First-principles data

formula, case, method, remark, quadrupole coupling C_Q of ¹⁷O [MHz], field-gradient asymmetry η
a-InGaZnO4 model prepared by cooling at 3 K/ps, "O atom (bonded to 1 In, 1 Ga and 2 Zn; 3.73 Å from the defect) at interstitial H (charge -1; as a hydroxyl; nearest metals Zn at 2.3 Å, Zn at 2.5 Å, In at 2.6 Å, In at 2.6 Å and Ga at 3.0 Å)", r2SCAN, "such values missed their lab check; a learned potential made the glass; it may ionize in a larger cell; metals trap two of the electrons, and in HSE06 such forms are almost never as stable as charge +1", -3.60, 0.70